Simulation summary

* CrVO3 (space group R-3): hybrid DFT (HSE06) calculated band gap 2.98 eV